Within RPBE on r2SCAN geometries, K migration by the vacancy mechanism in RhAl (Pm-3m) (on Al's site, paired with a vacancy of Al) (remark: not checked against measurements; an upper bound; activation energies built on it missed their lab check) is found to have an E_m (3D) of 1.79 eV and a highest saddle-point energy for solute jumps, relative to the most stable solute–vacancy pair of 0.54 eV.